compound & space group & functional & result \\
\hline
Sn$_{2}$GeF$_{8}$ & C2/m & r2SCAN+rVV10 shifted to the HSE06 gap & n at 589 nm along the indicatrix axis 29° from the crystallographic c axis 1.66; refractive index n along [010] at λ = 589 nm 1.72; RI at 589 nm (vibration direction 13° from a) 1.73 \\
Mg2ZnNiO4 & P2/m & r2SCAN+U & electron effective mass at 14° from [10$\bar{1}$] 0.32 m_0; electron effective mass at 13° from [101] 0.33 m_0; electron effective mass along b 0.34 m_0 \\
Ca$_{4}$RuO$_{6}$ & R$\bar{3}$c & DFT (r2SCAN) & antiferromagnetic transition temperature 33 K; T$_{MF}$ 46 K; paramagnetic Curie temperature θ$_{p}$ -56 K; magnon energy bandwidth 12 meV; fastest spin-wave speed 7.0 km/s; minimum magnon velocity v$_{min}$ 3.5 km/s \\
PtCuIn & P4/nmm & DFT (r2SCAN) & ε″ (interband, 3 eV) 8.9; ε″ (interband, 5 eV) 6.4 \\
Sr$_{2}$Pt$_{2}$Sb & C2/c & r2SCAN+rVV10 & C$_{46}$ 0.6 GPa \\
La$_{2}$NICl$_{2}$ & C2/m & r2SCAN+rVV10 & calculated bandgap 2.26 eV \\
Li$_{3}$Pt$_{2}$P & I4$_{1}$/amd & DFT (r2SCAN) & ΔH$_{f}$ -0.77 eV atom⁻¹ \\
C8H8Br2CoN2S2 & C2/c & r2SCAN+rVV10 & avg. Bader vol. (N) 17.1 Å^3; avg. Bader vol. (H) 4.4 Å^3; avg. Bader vol. (Co) 12.9 Å^3; avg. Bader vol. (C) 9.8 Å^3; avg. Bader vol. (S) 26.0 Å^3; avg. Bader vol. (Br) 39.5 Å^3 \\
SrMg2Pt & Cmcm & DFT (r2SCAN) & worst-axis resistivity scaling figure of merit ρ$_{0}$ × λ 26.7 ×10⁻¹⁶ Ω m² \\
NbV$_{2}$W$_{3}$ & C2/m & DFT (r2SCAN) & worst-axis resistivity scaling figure of merit ρ$_{0}$ × λ 10.1 ×10⁻¹⁶ Ω m² \\
CaMg$_{2}$In & Pmmn & DFT (r2SCAN) & worst-axis resistivity scaling figure of merit ρ$_{0}$ × λ 30.9 ×10⁻¹⁶ Ω m² \\
Pr$_{2}$Zn$_{17}$ & R$\bar{3}$m & DFT (r2SCAN) & unscreened plasma energy of the conduction electrons 4.24 eV; lowest principal unscreened plasma frequency 4.17 eV; lowest-energy plasmon 12.47 eV; solar absorptance α$_{s}$ (opaque) 36 %; T$_{vis}$ of a 10 nm film 13 %; hyperbolic spectral bandwidth Δ(ħω) 0.00 eV \\
Y$_{6}$PSe$_{5}$ & C2/m & DFT (r2SCAN) & density of states at the Fermi level 0.39 per eV per atom \\
NaTm(SO4)2 & P21/m & DFT (r2SCAN) & B/G 1.74; compressional wave velocity 4.18 km/s; v$_{t}$ 2.38 km/s; mean sound speed 2.65 km/s; Θ$_{D}$ 340 K; minimum lattice thermal conductivity 0.93 W m⁻¹ K⁻¹ \\
Cd$_{2}$TeSe & P3m1 & GW (G0W0 from r2SCAN) & calculated bandgap 1.31 eV \\
Y$_{8}$As$_{4}$PSe$_{3}$ & R$\bar{3}$m & DFT (r2SCAN) & density of states at the Fermi level 0.30 per eV per atom \\
Y$_{3}$Zr$_{7}$Ir$_{4}$ & C2/m & DFT (r2SCAN) & avg. Bader charge (Y) 1.57 e; avg. Bader charge (Zr) 0.96 e; avg. Bader charge (Ir) -2.87 e \\
Mo3Te2Se4 & P-6m2 & r2SCAN+SOC & valence-band spin splitting 200 meV; spin splitting of the conduction band 18 meV \\
C$_{15}$H$_{13}$N$_{3}$O$_{2}$ & P$\bar{1}$ & r2SCAN+rVV10 & effective electron mass at 25° to the a direction 3.6 m_0; electron effective mass at 6° from [101] 6.7 m_0; electron effective mass at 8° from the normal to the ac plane 26 m_0 \\
Cu$_{2}$AgZn$_{8}$ & C2/m & DFT (r2SCAN) & plasma frequency ω$_{p}$ 8.34 eV; square root of the mean-square Fermi velocity 13.7 ×10⁵ m/s; λ × ρ$_{0}$ 10.1 ×10⁻¹⁶ Ω m²; lowest Drude plasma frequency 7.65 eV; maximum plasma frequency 8.69 eV; product of resistivity and electron mean free path along the most favourable axis 9.32 ×10⁻¹⁶ Ω m² \\
Mg$_{2}$Pd$_{5}$Bi & Pbam & DFT (r2SCAN) & magnesium electric field gradient (V$_{zz}$) 0.59 ×10²¹ V/m²; EFG asymmetry parameter η at the Mg site 0.90; Mg quadrupolar coupling constant C$_{Q}$ (absolute value) 2.83 MHz; highest NQR transition frequency for Mg 0.760 MHz; bismuth electric field gradient (V$_{zz}$) 9.88 ×10²¹ V/m²; EFG asymmetry parameter η at the Bi site 0.32 \\
TlAgSbTe3 & P21/m & r2SCAN+rVV10 & thallium 6s density of states at the Fermi energy per eV per thallium atom 0.096; thallium 6p density of states at the Fermi energy per eV per thallium atom 0.097; silver 4d density of states at the Fermi energy per eV per silver atom 0.11; antimony 5s density of states at the Fermi energy per eV per antimony atom 0.23; antimony 5p density of states at the Fermi energy per eV per antimony atom 0.048; tellurium 5s density of states at the Fermi energy per eV per tellurium atom 0.005 \\
rhombohedral Ge$_{4}$Sb$_{2}$Te$_{7}$ & - & r2SCAN+rVV10 & 4s-projected electron count per Ge site in the occupied bands 1.9; occupied Ge 4s band center relative to the valence band maximum -7.61 eV; 4p-projected electron count per Ge site in the occupied bands 2.2; 5s-projected electron count per Sb site in the occupied bands 1.9; occupied Sb 5s band center relative to the valence band maximum -9.30 eV; 5p-projected electron count per Sb site in the occupied bands 2.8 \\
Ba3Nb2S7 & I4/mmm & r2SCAN+rVV10 & hyperbolic spectral bandwidth Δ(ħω) 0.55 eV; average interband ε₂ between 800 and 2500 nm 5.7 \\
Ge$_{5}$F$_{12}$ & P2$_{1}$/c & DFT (r2SCAN) & E_above_hull 0.0 meV/atom; atomisation energy per atom 4.08 eV atom⁻¹; mass density 3.83 g/cm3 \\
RbCaCrCl$_{6}$ & P$\bar{3}$1c & r2SCAN+U+rVV10 & hole effective mass in the ab plane 12 m_0; m$_{h}$* along c 23 m_0 \\
SrPdSn$_{2}$ & Cmcm & DFT (r2SCAN) & plasma frequency ω$_{p}$ 4.31 eV; square root of the mean-square Fermi velocity 7.53 ×10⁵ m/s; λ × ρ$_{0}$ 20.9 ×10⁻¹⁶ Ω m²; lowest Drude plasma frequency 4.05 eV; maximum plasma frequency 4.47 eV; product of resistivity and electron mean free path along the most favourable axis 18.5 ×10⁻¹⁶ Ω m² \\
LaCo$_{2}$Ru & R3m & DFT (r2SCAN) & volume 19.3 A^3/atom \\
Li$_{2}$CePuCl$_{8}$ & P2/m & r2SCAN+U & m(Ce) 0.99 μ_B; m(Pu) 4.69 μ_B \\
Ti$_{2}$RhGa & Cmmm & DFT (r2SCAN) & avg. Bader charge (Ti) 1.20 e; avg. Bader charge (Rh) -1.54 e; avg. Bader charge (Ga) -0.86 e \\
CsInNbCl$_{6}$ & C2/c & r2SCAN+rVV10 & calculated bandgap 0.43 eV \\
K$_{2}$BaCdBi$_{2}$ & Pmc2$_{1}$ & r2SCAN+rVV10 & distance between the nearest cadmium and bismuth atoms 3.05 Å; distance between the nearest potassium and bismuth atoms 3.41 Å; distance between the nearest barium and bismuth atoms 3.52 Å \\